Simulation summary

Q: What does the study of a defect in HSE06 (with r2SCAN's lattice and size correction) give for the Al_Be defect in Be2CdSe3 (#43)?
A: The EA − E_VBM of the defect (HSE06) is 3.00 eV, the HSE06 depth of the defect's deepest level from the nearer band edge is 0.34 eV and the HSE06 depth of the Al donor level below the CBM is 0.34 eV.

Task: estimate the the study of a defect in HSE06 (with r2SCAN's lattice and size correction) result for the Li_Zn defect in Al9CuN32V8Zn14 (#1).
Answer: EA − E_VBM of the defect (HSE06) 0.66 eV and HSE06 depth of the defect's deepest level from the nearer band edge 0.66 eV

Task: estimate the the study of a defect in HSE06 (on r2SCAN's structures) result for the F_O defect in BiK3O3 (#217).
Answer: EA − E_VBM of the defect (HSE06) 2.88 eV, HSE06 depth of the defect's deepest level from the nearer band edge 1.99 eV and HSE06 dopant donor ionization energy EC − ED 2.09 eV

Task: estimate the a hydrogen-like model (on r2SCAN+rVV10's band mass) result for N on O's site in Zr3TiSn4O12 (R-3) (remark: a hydrogen-like estimate).
Answer: EA − E_VBM of the defect (HSE06) 0.02 eV and HSE06 depth of the defect's deepest level from the nearer band edge 0.02 eV

Task: estimate the the study of a defect in HSE06 (with r2SCAN+rVV10's lattice and size correction) result for the Ga_Ge defect in As3B7Ge3N7 (#143).
Answer: EA − E_VBM of the defect (HSE06) 0.42 eV and HSE06 depth of the defect's deepest level from the nearer band edge 0.42 eV

Task: estimate the the study of a defect in HSE06 (with r2SCAN's lattice and size correction) result for the Zr_Y defect in BiO3Y (#161).
Answer: EA − E_VBM of the defect (HSE06) 3.49 eV, HSE06 depth of the defect's deepest level from the nearer band edge 0.96 eV and HSE06 dopant donor ionization energy EC − ED 0.96 eV

Task: estimate the a hydrogen-like model (on r2SCAN's band mass) result for interstitial H in BaNb2O4 (Pbcm) (remark: a hydrogen-like estimate).
Answer: EA − E_VBM of the defect (HSE06) 0.04 eV and HSE06 depth of the defect's deepest level from the nearer band edge 0.04 eV

Task: estimate the the study of a defect in HSE06 (on r2SCAN+rVV10's structures) result for the H_i defect in Ag3LaSe3 (#148).
Answer: EA − E_VBM of the defect (HSE06) 1.51 eV, HSE06 depth of the defect's deepest level from the nearer band edge 0.32 eV and interstitial H donor level below the CBM (HSE06) 0.32 eV

Task: estimate the the study of a defect in HSE06 (with r2SCAN+rVV10's lattice and size correction) result for F on S's site in Mg4Sc5In3S16 (R-3m).
Answer: EA − E_VBM of the defect (HSE06) 2.67 eV, HSE06 depth of the defect's deepest level from the nearer band edge 0.20 eV and HSE06 depth of the F donor level below the CBM 0.20 eV

Q: What does the study of a defect in HSE06 (with r2SCAN's lattice and size correction) give for N on O's site in MgAu2HfO4 (P2/c)?
A: The EA − E_VBM of the defect (HSE06) is 0.12 eV and the HSE06 depth of the defect's deepest level from the nearer band edge is 0.12 eV.

Q: What does the study of a defect in HSE06 (with r2SCAN+rVV10's lattice and size correction) give for F on Te's site in CdBeTe2 (Pna21)?
A: The EA − E_VBM of the defect (HSE06) is 1.26 eV, the HSE06 depth of the defect's deepest level from the nearer band edge is 1.26 eV and the HSE06 depth of the F donor level below the CBM is 1.46 eV.

Q: What does the study of a defect in HSE06 (with r2SCAN+rVV10's lattice and size correction) give for the V_Te defect in α-molybdenum(IV) telluride?
A: The EA − E_VBM of the defect (HSE06) is 0.63 eV and the energy distance from the anion vacancy's deepest charge transition level to the closer band edge with the HSE06 hybrid functional is 0.57 eV.

Q: What does the study of a defect in HSE06 (with r2SCAN+rVV10's lattice and size correction) give for the V_Te defect in ordered In0.5Al1.5Te3 (#145)?
A: The EA − E_VBM of the defect (HSE06) is 1.48 eV and the energy distance from the anion vacancy's deepest charge transition level to the closer band edge with the HSE06 hybrid functional is 0.31 eV.

Task: estimate the the study of a defect in HSE06 (with r2SCAN's lattice and size correction) result for the S_As defect in Al5As5Be2Te5Zn3 (#17).
Answer: EA − E_VBM of the defect (HSE06) 1.96 eV, HSE06 depth of the defect's deepest level from the nearer band edge 0.21 eV and HSE06 depth of the S donor level below the CBM 0.21 eV

Task: estimate the the study of a defect in HSE06 (with r2SCAN's lattice and size correction) result for the S_P defect in In3O8P2 (#220).
Answer: EA − E_VBM of the defect (HSE06) 2.93 eV, HSE06 depth of the defect's deepest level from the nearer band edge 1.66 eV and HSE06 dopant donor ionization energy EC − ED 1.66 eV

Q: What does the study of a defect in HSE06 (with r2SCAN+rVV10's lattice and size correction) give for the F_O defect in Tb2Ge2O7 (terbium digermanate) (#1) (remark: 4f levels left out)?
A: The EA − E_VBM of the defect (HSE06) is 3.35 eV, the HSE06 depth of the defect's deepest level from the nearer band edge is 2.34 eV and the HSE06 depth of the F donor level below the CBM is 2.34 eV.

Task: estimate the the study of a defect in HSE06 (with r2SCAN+rVV10's lattice and size correction) result for the V_Se defect in As2Se3 (arsenic(III) selenide) (#33).
Answer: EA − E_VBM of the defect (HSE06) 2.00 eV and energy distance from the anion vacancy's deepest charge transition level to the closer band edge with the HSE06 hybrid functional 0.28 eV

Task: estimate the the study of a defect in HSE06 (with r2SCAN+rVV10's lattice and size correction) result for the V_Te defect in ordered Ga0.5Al1.5Te3 (#1).
Answer: EA − E_VBM of the defect (HSE06) 1.46 eV and energy distance from the anion vacancy's deepest charge transition level to the closer band edge with the HSE06 hybrid functional 0.34 eV

Q: What does the study of a defect in HSE06 (on r2SCAN's structures) give for the F_O defect in Be4O7Zn3 (#173)?
A: The EA − E_VBM of the defect (HSE06) is 5.01 eV.

Task: estimate the the study of a defect in HSE06 (with r2SCAN's lattice and size correction) result for the H_i defect in Bi12O20Ti (#197).
Answer: EA − E_VBM of the defect (HSE06) 3.00 eV, HSE06 depth of the defect's deepest level from the nearer band edge 0.62 eV, interstitial H donor level below the CBM (HSE06) 0.62 eV and HSE06 formation energy of H_i⁺ at the VBM (H2 gas reference) -1.70 eV

Q: What does the study of a defect in HSE06 (with r2SCAN's lattice and size correction) give for the V_N defect in Al4GeMgN6 (#31)?
A: The EA − E_VBM of the defect (HSE06) is 3.99 eV, the energy distance from the anion vacancy's deepest charge transition level to the closer band edge with the HSE06 hybrid functional is 1.52 eV and the donor level below the CBM (HSE06) is 1.52 eV.

Task: estimate the the study of a defect in HSE06 (with r2SCAN+rVV10's lattice and size correction) result for Se vacancy in SiTeSe (P21/c).
Answer: EA − E_VBM of the defect (HSE06) 2.30 eV and energy distance from the anion vacancy's deepest charge transition level to the closer band edge with the HSE06 hybrid functional 0.19 eV

Q: What does the study of a defect in HSE06 (with r2SCAN's lattice and size correction) give for the H_i defect in CuS3SmSr (#62) (remark: 4f levels left out)?
A: The EA − E_VBM of the defect (HSE06) is 1.72 eV, the HSE06 depth of the defect's deepest level from the nearer band edge is 0.47 eV, the interstitial H donor level below the CBM (HSE06) is 0.47 eV and the HSE06 formation energy of H_i⁺ at the VBM (H2 gas reference) is 0.21 eV.